Simulation summary

Calculations on a neutral S atom interacting with a neutral Br atom in vacuum (lowest-lying state found, unrestricted orbitals) with scalar-relativistic r²SCAN yield a ⟨S²⟩ at 1.8 Å of 0.76 and a ⟨S²⟩ at 2 Å of 0.76.
With scalar-relativistic r²SCAN, we obtain for a neutral V atom interacting with a neutral Au atom in vacuum (lowest-lying state found, unrestricted orbitals) a ⟨S²⟩ at 0.3 Å of 2.01, a ⟨S²⟩ at 0.35 Å of 2.01, a ⟨S²⟩ at 0.4 Å of 2.01, a ⟨S²⟩ at 0.45 Å of 2.02, a ⟨S²⟩ at 0.5 Å of 2.02 and a ⟨S²⟩ at 0.6 Å of 6.01.
Calculations on a neutral He atom interacting with a neutral Ga atom in vacuum (lowest-lying state found, unrestricted orbitals) with scalar-relativistic r²SCAN yield a ⟨S²⟩ at 0.07 Å of 3.75, a ⟨S²⟩ at 0.1 Å of 3.75, a ⟨S²⟩ at 0.125 Å of 3.75, a ⟨S²⟩ at 0.15 Å of 3.75, a ⟨S²⟩ at 0.2 Å of 3.75 and a ⟨S²⟩ at 0.25 Å of 3.75.
Calculations on a neutral Xe atom interacting with a neutral Lu atom in vacuum (lowest-lying state found, unrestricted orbitals) with scalar-relativistic r²SCAN yield a ⟨S²⟩ at 1.5 Å of 3.76, a ⟨S²⟩ at 1.6 Å of 0.76, a ⟨S²⟩ at 1.8 Å of 0.77, a ⟨S²⟩ at 2 Å of 0.80, a ⟨S²⟩ at 2.2 Å of 0.99 and a ⟨S²⟩ at 2.4 Å of 0.96.
Calculations on a neutral N atom interacting with a neutral Te atom in vacuum (lowest-lying state found, unrestricted orbitals) with scalar-relativistic r²SCAN yield a ⟨S²⟩ at 1.6 Å of 0.76 and a ⟨S²⟩ at 1.8 Å of 0.80.
With scalar-relativistic r²SCAN, we obtain for a neutral He atom interacting with a neutral Mo atom in vacuum (lowest-lying state found, unrestricted orbitals) a ⟨S²⟩ at 1.3 Å of 6.00, a ⟨S²⟩ at 1.4 Å of 12, a ⟨S²⟩ at 1.5 Å of 12, a ⟨S²⟩ at 1.6 Å of 12, a ⟨S²⟩ at 1.8 Å of 12 and a ⟨S²⟩ at 2 Å of 12.
With scalar-relativistic r²SCAN, we obtain for an isolated pair of neutral Ne and Mg atoms (lowest electronic state found, spin-unrestricted) a ⟨S²⟩ at 0.1 Å of 2.34, a ⟨S²⟩ at 0.125 Å of 2.00, a ⟨S²⟩ at 0.15 Å of 2.01, a ⟨S²⟩ at 0.2 Å of 2.01, a ⟨S²⟩ at 0.25 Å of 2.02 and a ⟨S²⟩ at 0.3 Å of 2.02.
With scalar-relativistic r²SCAN, we obtain for a neutral Ca atom interacting with a neutral Cs atom in vacuum (lowest-lying state found, unrestricted orbitals) a ⟨S²⟩ at 0.6 Å of 0.76, a ⟨S²⟩ at 0.7 Å of 0.75, a ⟨S²⟩ at 0.8 Å of 0.75, a ⟨S²⟩ at 0.9 Å of 0.76, a ⟨S²⟩ at 1 Å of 3.76 and a ⟨S²⟩ at 1.1 Å of 8.76.
With scalar-relativistic r²SCAN, we obtain for a neutral Cr atom interacting with a neutral Ba atom in vacuum (lowest-lying state found, unrestricted orbitals) a ⟨S²⟩ at 0.7 Å of 0.00, a ⟨S²⟩ at 0.8 Å of 0.20, a ⟨S²⟩ at 0.9 Å of 0.00, a ⟨S²⟩ at 1 Å of 0.00, a ⟨S²⟩ at 1.1 Å of 0.00 and a ⟨S²⟩ at 1.2 Å of 2.01.
With scalar-relativistic r²SCAN, we obtain for an isolated pair of neutral B and Tl atoms (lowest electronic state found, spin-unrestricted) a ⟨S²⟩ at 1.8 Å of 2.01 and a ⟨S²⟩ at 2 Å of 2.02.
With scalar-relativistic r²SCAN, we obtain for a neutral Li atom interacting with a neutral Bi atom in vacuum (lowest-lying state found, unrestricted orbitals) a ⟨S²⟩ at 0.9 Å of 0.00, a ⟨S²⟩ at 1 Å of 0.00, a ⟨S²⟩ at 1.1 Å of 0.00, a ⟨S²⟩ at 1.2 Å of 0.00, a ⟨S²⟩ at 1.3 Å of 0.00 and a ⟨S²⟩ at 1.4 Å of 0.00.
Calculations on a neutral Pd atom interacting with a neutral Te atom in vacuum (lowest-lying state found, unrestricted orbitals) with scalar-relativistic r²SCAN yield a ⟨S²⟩ at 0.35 Å of 2.01, a ⟨S²⟩ at 0.4 Å of 2.01, a ⟨S²⟩ at 0.45 Å of 2.01, a ⟨S²⟩ at 0.5 Å of 1.00, a ⟨S²⟩ at 0.6 Å of 0.00 and a ⟨S²⟩ at 0.7 Å of 0.00.
Calculations on an isolated pair of neutral B and O atoms (lowest electronic state found, spin-unrestricted) with scalar-relativistic r²SCAN yield a ⟨S²⟩ at 0.25 Å of 0.75, a ⟨S²⟩ at 0.3 Å of 0.75, a ⟨S²⟩ at 0.35 Å of 0.75, a ⟨S²⟩ at 0.4 Å of 0.75, a ⟨S²⟩ at 0.45 Å of 0.75 and a ⟨S²⟩ at 0.5 Å of 0.76.
Calculations on an isolated pair of neutral Cl and Pb atoms (lowest electronic state found, spin-unrestricted) with scalar-relativistic r²SCAN yield a ⟨S²⟩ at 2.2 Å of 0.75.
Calculations on a neutral Fe atom interacting with a neutral Ta atom in vacuum (lowest-lying state found, unrestricted orbitals) with scalar-relativistic r²SCAN yield a ⟨S²⟩ at 0.3 Å of 8.76, a ⟨S²⟩ at 0.35 Å of 8.76, a ⟨S²⟩ at 0.4 Å of 8.77, a ⟨S²⟩ at 0.45 Å of 3.78, a ⟨S²⟩ at 0.5 Å of 3.76 and a ⟨S²⟩ at 0.6 Å of 3.75.
Calculations on a neutral F atom interacting with a neutral Mg atom in vacuum (lowest-lying state found, unrestricted orbitals) with scalar-relativistic r²SCAN yield a ⟨S²⟩ at 0.1 Å of 3.75, a ⟨S²⟩ at 0.15 Å of 0.75, a ⟨S²⟩ at 0.2 Å of 0.76, a ⟨S²⟩ at 0.25 Å of 0.77, a ⟨S²⟩ at 0.3 Å of 3.75 and a ⟨S²⟩ at 0.35 Å of 3.75.
Calculations on a neutral P atom interacting with a neutral Nb atom in vacuum (lowest-lying state found, unrestricted orbitals) with scalar-relativistic r²SCAN yield a ⟨S²⟩ at 1.1 Å of 2.00, a ⟨S²⟩ at 1.2 Å of 1.01, a ⟨S²⟩ at 1.3 Å of 6.01, a ⟨S²⟩ at 1.4 Å of 6.01, a ⟨S²⟩ at 1.5 Å of 2.01 and a ⟨S²⟩ at 1.6 Å of 2.01.
With scalar-relativistic r²SCAN, we obtain for an isolated pair of neutral Al and La atoms (lowest electronic state found, spin-unrestricted) a ⟨S²⟩ at 0.6 Å of 2.01, a ⟨S²⟩ at 0.7 Å of 6.01, a ⟨S²⟩ at 0.8 Å of 6.02, a ⟨S²⟩ at 0.9 Å of 6.03, a ⟨S²⟩ at 1 Å of 6.05 and a ⟨S²⟩ at 1.1 Å of 6.06.
Calculations on a neutral B atom interacting with a neutral Si atom in vacuum (lowest-lying state found, unrestricted orbitals) with scalar-relativistic r²SCAN yield a ⟨S²⟩ at 0.3 Å of 0.78, a ⟨S²⟩ at 0.35 Å of 0.78, a ⟨S²⟩ at 0.4 Å of 0.77, a ⟨S²⟩ at 0.45 Å of 0.76, a ⟨S²⟩ at 0.5 Å of 0.76 and a ⟨S²⟩ at 0.6 Å of 0.76.
With scalar-relativistic r²SCAN, we obtain for a neutral Cu atom interacting with a neutral Os atom in vacuum (lowest-lying state found, unrestricted orbitals) a ⟨S²⟩ at 0.8 Å of 3.76, a ⟨S²⟩ at 0.9 Å of 3.76, a ⟨S²⟩ at 1 Å of 3.76, a ⟨S²⟩ at 1.1 Å of 3.76, a ⟨S²⟩ at 1.2 Å of 0.78 and a ⟨S²⟩ at 1.3 Å of 0.77.
With scalar-relativistic r²SCAN, we obtain for a neutral Li atom interacting with a neutral Sr atom in vacuum (lowest-lying state found, unrestricted orbitals) a ⟨S²⟩ at 0.35 Å of 3.77, a ⟨S²⟩ at 0.4 Å of 3.76, a ⟨S²⟩ at 0.45 Å of 3.76, a ⟨S²⟩ at 0.5 Å of 3.76, a ⟨S²⟩ at 0.6 Å of 3.76 and a ⟨S²⟩ at 0.7 Å of 3.76.
Calculations on a neutral Na atom interacting with a neutral Ru atom in vacuum (lowest-lying state found, unrestricted orbitals) with scalar-relativistic r²SCAN yield a ⟨S²⟩ at 0.5 Å of 0.84, a ⟨S²⟩ at 0.6 Å of 0.84, a ⟨S²⟩ at 0.7 Å of 3.82, a ⟨S²⟩ at 0.8 Å of 1.59, a ⟨S²⟩ at 0.9 Å of 0.90 and a ⟨S²⟩ at 1 Å of 0.76.
With scalar-relativistic r²SCAN, we obtain for a neutral In atom interacting with a neutral I atom in vacuum (lowest-lying state found, unrestricted orbitals) a ⟨S²⟩ at 0.35 Å of 0.00, a ⟨S²⟩ at 0.4 Å of 0.00, a ⟨S²⟩ at 0.45 Å of 0.00, a ⟨S²⟩ at 0.5 Å of 0.00, a ⟨S²⟩ at 0.6 Å of 6.01 and a ⟨S²⟩ at 0.7 Å of 6.01.
With scalar-relativistic r²SCAN, we obtain for an isolated pair of neutral Sc and Kr atoms (lowest electronic state found, spin-unrestricted) a ⟨S²⟩ at 0.25 Å of 0.75, a ⟨S²⟩ at 0.3 Å of 0.79, a ⟨S²⟩ at 0.35 Å of 0.77, a ⟨S²⟩ at 0.4 Å of 0.75, a ⟨S²⟩ at 0.45 Å of 0.75 and a ⟨S²⟩ at 0.5 Å of 0.75.